Compound, Symmetry, System, Functional, ⁷Li isotropic hyperfine coupling constant [MHz], Anisotropic ⁷Li hyperfine constant b (A∥ = a + 2b) [MHz], Quadrupole coupling constant χ(⁷Li) [MHz], Site spin magnetisation (Voronoi-cell integration) [electrons]
β-Ga2O3, C2/m, "Li_{Ga}–Zr_{Ga}, charge 0, spin 1/2, on the Ga site with 4 O at a mean 1.84 Å and the Ga site with 6 O at a mean 2.00 Å, about C1 symmetry, nucleus: Li with 4 O at 1.86 to 1.94 Å, part of the defect, 1.94 Å from the atom with the most spin", DD-PBE0 on HSE06 geometries, -3.00, 2.90, -0.16, -0.003